HSE06 gives Cd1 Ge2 O5 in C2/c, no. 15 a mean distance from the Cd site to its 7 nearest neighbours of 2.401 Å.